Q: What does HSE06 give for a Ca–Ca defect pair (Ca_{Al}–Ca_{Al}) in AlN (charge -1, spin 1/2, about Cs symmetry, nucleus: Al with 4 N at 1.87 to 1.90 Å, 4.5 Å from the atom with the most spin, mean of 2 alike) (remark: the isotropic part lacks core polarization)?
A: The principal ²⁷Al hyperfine coupling of smallest magnitude is 1.70 MHz, the aluminum-27 A-tensor principal value ranked second by magnitude is 1.75 MHz and the principal ²⁷Al hyperfine coupling of largest magnitude is 5.59 MHz.

Task: estimate the RPBE//r²SCAN+rVV10 result for the reaction Ge-H* + Ti(NMe2)4 → Ge-NMe2* + TiH(NMe2)3 (ligand's swap with surface hydrogen) on 2×1-reconstructed Ge(100) with each dimer atom terminated by one H (1.28 nm² cell) (remark: not checked against measurements; a lower path may exist).
Answer: energy barrier measured from the adsorbed state 1.74 eV, E_TS relative to separated reactants 2.36 eV, reverse activation energy, taken as the largest rise from a minimum to a saddle point 0.21 eV and overall kinetic barrier for reaction and desorption (largest cumulative climb between any state and a later one) 2.36 eV

Task: estimate the HSE06 ΔSCF on r²SCAN+rVV10 geometries result for a Cl atom (bonded to Ga of the surface) of reacted SiHCl3 (split into Cl2HSi (on As) and Cl (on Ga)) on bare GaAs(110) (coverage 0.74 per nm²) (remark: its lab check passed, but had no case like this; other products may be lower).
Answer: E_B(Cl 2p3/2) (adsorbate-free surface E_vac = 0, calibrated to one experimental line) 202.81 eV

Task: estimate the r²SCAN result for Ga on Si's site next to S on O's site in α-quartz SiO2 (space group P3221) (in its lowest form at each charge) (remark: the supercell may bias an open shell's anisotropy; not checked against measurements).
Answer: dE_f/dε for biaxial strain in the (001) plane, tension positive, q = 0 -104 meV/%, strain derivative of the defect formation energy for uniaxial stress along [100] (tensile strain positive), charge state 0, minimum over defect orientations -82 meV/% and dE_f/dε for uniaxial stress ∥ [100] (ε > 0 in tension, q = 0, max. over orientations) -5 meV/%

Q: What does harmonic transition-state theory on optB88-vdW//rev-vdW-DF2 give for dissociation of adsorbed Si2H6 into 2 adsorbed SiH3 on Mo(321) at a Cl precoverage of 7.2 nm⁻² (1.11 nm² cell) (remark: the same calculation in rev-vdW-DF2 missed its lab check on clean surfaces' barriers; the layer rearranges into a higher form than its reference, and a lower one may exist; only an estimate, as no saddle converged)?
A: The log10(k_rev/s⁻¹) at 300 °C, per site at unit coverages is -12.4 and the common logarithm of the reaction probability per surface collision from the gas phase at 300 °C, layer blocking not included is -2.0.

Q: What does HSE06 ΔSCF on r²SCAN+rVV10 geometries give for a Cl atom (bonded to Al; accepting an H bond from N; one of 3 alike) of intact adsorbed AlCl3 on β-Si3N4(10-10) (4.5 NH2/nm², 4.5 NH/nm²) (coverage 0.76 per nm²) (remark: its lab check passed, but had no case like this)?
A: The E_B(Cl 2p3/2) (adsorbate-free surface E_vac = 0, calibrated to one experimental line) is 202.42 eV.

Task: estimate the r²SCAN ΔSCF on r²SCAN+rVV10 geometries result for a surface Cu atom (bonded to O, and to Cl of the adsorbate; 0.7 Å below the adsorbate-free surface's top heavy atom; Cu-O 1.85 Å, Cu-adsorbate Cl 2.10 Å) beside reacted SiCl4 (split into Cl3Si (on Cu and O) and Cl (on Cu)) on clean Cu2O(111) (coverage 0.81 per nm²) (remark: its lab check passed, but had no case like this; another termination may be more stable; the surface is metastable, as it has a lower form; includes a rearrangement of the slab; its calibration, in a metal, may not carry over; other products may be lower; less sure for a transition metal in a compound).
Answer: E_B(Cu 2p3/2) (adsorbate-free surface E_vac = 0, calibrated to one experimental line) 937.70 eV

Task: estimate the DD-PBE0 on HSE06 geometries result for a Sc–W defect pair (Sc_{Hf}–W_{Hf}) in monoclinic HfO2 (space group P2_1/c) (charge +2, spin 1/2, about C1 symmetry, nucleus: Hf with 7 O at 2.04 to 2.25 Å, 2.25 Å from the atom with the most spin) (remark: the isotropic part lacks core polarization).
Answer: isotropic component of the ¹⁷⁷Hf hyperfine tensor -12.9 MHz and axial part (A∥ − A_iso)/2 of the ¹⁷⁷Hf hyperfine tensor -0.57 MHz